DFT results

amorphous InGaZnO4 of low density (5.53 g/cm³), Zn atom (neighbours O at 1.87, 1.91, 2.09 and 2.35 Å; H at 1.82 Å; nearest metal Ga at 3.08 Å; 1.82 Å from the defect) at interstitial H (charge 0; as H on metal; nearest metals Zn at 1.8 Å, Zn at 1.8 Å, Zn at 3.4 Å, Zn at 3.4 Å and Ga at 3.5 Å)
functional: LAK on r2SCAN geometries
remark: a learned potential made the glass; this form is never the stable one in HSE06
net s spin on the atom (in its PAW sphere): -0.012 electrons
net p spin on the atom (in its PAW sphere): 0.009 electrons
net d spin on the atom (in its PAW sphere): 0.067 electrons